DFT results

r2SCAN run on orthorhombic LaAuS2 (#58) finished: volume = 26 Å³/atom
HSEsol run on rutile VO2 finished: density of electronic states g(E) within roughly 0.2 eV on either side of the Fermi level = 0.027 states/eV per atom, spin polarization near the Fermi level = 100 %, maximum local spin moment = 0.884 μB
r2SCAN run on rhombohedral TaNbMo3 (#160) finished: E_f = -0.2 eV per atom
PBEsol run on HfNiSi4 (R-3m) finished: intrinsic resistivity at 300 K = 33 uOhm cm
PET-OMAD-S (machine-learned potential) run on NaSr2CsCl6 (R3) finished: volume = 32 Å³/atom
r2SCAN run on LuMnNiGe2 (I-4m2) (remark: doubtful) finished: volume = 16 Å³/atom
r2SCAN run on tetragonal CaYSb (#129) finished: volume = 30 Å³/atom
PBEsol run on tetragonal PdCu2Ga (#123) finished: compression modulus = 167 GPa
r²SCAN+D3(BJ) run on monoclinic Ti2PtS4Se2 (#12) finished: volume = 20 Å³/atom
r2SCAN run on monoclinic Zn4SSe3 (#8) finished: lowest zone-center optical phonon frequency (negative if imaginary) = 56.85 cm⁻¹
r2SCAN run on NbTe (P63/mmc) finished: density = 8.442 g cm⁻³, average nearest-neighbor distance ⟨d_NN⟩ = 2.815 angstrom, unit-cell parameter a = 3.686 angstrom, c-axis length = 7.372 angstrom, average Te-site bond length (6 nearest neighbors) = 2.815 angstrom
HISS run on orthorhombic BaSn2 (#62) finished: computed bandgap = 0.4 eV